First-principles data

G0W0 from r2SCAN, before the exciton gives cubic K$_{2}$Sn$_{2}$O$_{3}$ in I2$_{1}$3 a computed band gap by G0W0, before the exciton of 2.61 eV.